baddeleyite-type hafnium dioxide, O vacancy defect neighboring a H interstitial, charge -2, spin 1/2, on the O site with 4 Hf at a mean 2.20 Å, about C1 symmetry, nucleus: Hf with 6 O at 2.09 to 2.27 Å, with the most spin by r2SCAN on HSE06 geometries -> integrated spin magnetization in the atom's Voronoi volume 0.231 electrons
platinum dialuminide [Fm3̄m, No. 225], V_Al–Cl complex, Cl next to 4 Pt and 6 Al, including the vacancy's formation, Cl taken from HCl with release of H2, removed Al referred to the pure element by RPBE on rescaled r2SCAN geometries (remark: not checked against measurements) -> solution energy without ZPE correction 3.17 eV, solution energy including r2SCAN zero-point energy 3.15 eV
Ge–Si bond cleavage in GeH₂(SiH₃)-SiH₃ (a cluster model of SiGe) by HCl in aqueous solution, 3 further explicit waters, etchant at 1 mol/L, its parts already together, direct path with no adduct by LC-ωPBE-D3(BJ)/SMD//B3LYP-D4 (remark: this method missed its lab check) -> relative Gibbs energy of the pre-reactive complex (25 °C, separated reactants as zero) 29.0 kJ mol⁻¹, activation free energy with respect to the isolated reactants at 25 °C (Ge–Si scission with Ge–Cl formation and H transfer) 159.1 kJ mol⁻¹, free energy of the product complex with respect to the isolated reactants at 25 °C 6.6 kJ mol⁻¹
an isolated pair of neutral Ne and Pd atoms, lowest electronic state found, head-on collision, by centre-of-mass energy by scalar-relativistic LDA (remark: not checked against measurements) -> distance of closest approach at 1 eV 1.825 Å, distance of closest approach at 3 eV 1.630 Å, distance of closest approach at 10 eV 1.400 Å, distance of closest approach at 30 eV 1.178 Å, distance of closest approach at 100 eV 0.923 Å, distance of closest approach at 300 eV 0.694 Å